{"compound": "monoclinic P1 Pt1 Sn1", "space_group": "P21/c", "method": "r²SCAN", "principal EFG component Vzz at the Sn site [×10²¹ V/m²]": -7.97, "Sn-site field-gradient asymmetry parameter": 0.39, "principal EFG component Vzz at the P site [×10²¹ V/m²]": 6.22, "P-site field-gradient asymmetry parameter": 0.13}